compound	system	functional	remark	vacancy-mechanism activation energy referenced to W self-diffusion, ΔE_m − E_b with E_b positive for attraction [eV]
Si on W's site in amorphous W36Si14N50	mean over sites	r2SCAN meta-GGA	not checked against measurements; a learned potential made the glass; some hops don't start from their lowest state; some hops end in hardly any well; sites were chosen for an easy hop of the host's atom	-0.68